Simulation summary

We ran DFT-r2SCAN on a freestanding sheet of VSSe and found that its total magnetic moment per atom is 0.3 Bohr magnetons per atom.